DFT results

Formula & Symmetry & Theory & λ_dip (reflectance) [nm] & Reflectivity at the bottom of the spectral dip [%] \\
\hline
La4BiSe3 & I4/mmm & r²SCAN+rVV10 & 720 & 13 \\
Ni₃In₂Sn & #191 & r2SCAN & 420 & 37 \\
Zr2NiAu3Al2 & P3m1 & r2SCAN & 720 & 44 \\
PbBi₂O₆ & #136 & r2SCAN & 610 & 13 \\
Ca₂IrZn & #38 & r2SCAN & 420 & 44 \\
Ti₃NbRh₄ & #51 & r2SCAN & 480 & 50 \\
Sc₅Ru₄Cu & #123 & r2SCAN & 650 & 39 \\
Ta₂InB & #194 & r2SCAN & 490 & 43 \\
LaMg₅Ag₄ & #123 & r2SCAN & 560 & 74 \\
Ti2Rh9Pd & P4/mmm & r2SCAN & 480 & 67 \\
AgCu₂TeSe & #11 & r2SCAN & 660 & 11 \\
YAgTe2 & Amm2 & r²SCAN+rVV10 & 430 & 30 \\
WFeNi2 & I-4m2 & r2SCAN & 670 & 55 \\
NbNi₂Zn & #123 & r2SCAN & 430 & 44 \\
VCoPdPt & #119 & r2SCAN & 450 & 60 \\
Hf₂Pt₃ & #139 & r2SCAN & 640 & 31 \\
Cs₂AuZnO & #11 & r²SCAN+rVV10 & 560 & 21 \\
RhGaAl₂ & #63 & r2SCAN & 500 & 49 \\
RhIrO₄ & #65 & r2SCAN & 540 & 21 \\
Ca₂AuZnSn₂ & #187 & r2SCAN & 690 & 52 \\
LaFeGeN & #129 & r2SCAN & 510 & 31 \\
La₄PtAg₂In & #166 & r2SCAN & 700 & 52 \\
Sc₂Ir₂Zn & #71 & r2SCAN & 490 & 44 \\
La₂IrPt₃Si₄ & #115 & r2SCAN & 520 & 42 \\